1. monoclinic Pd3Se4 in C2/m, (110) surface plane, 10.9 Å thick film: r2SCAN+D3(BJ) γ_surf 0.74 J m⁻²